- Pt1 Se1 in P4_2/mmc, No. 131: r2SCAN meta-GGA V/N 21.6 Å³ per atom
- Zr2HfNb2N5 in R3m: PET-OMAD-S (machine-learned potential) (remark: without LO-TO splitting) highest Γ-point phonon frequency 561 cm^-1
- Al1 As3 Ga2 in P-4m2, No. 115, (110)-plane biaxial strain: +3%: DFT (PBEsol) (110) out-of-plane strain -2.966 %
- Al2 C1 N1 Ti4 in P-3m1, No. 164, under uniaxial strain of -1% in the [1-100] direction: DFT (PBEsol) V/N 13.2 Å³ per atom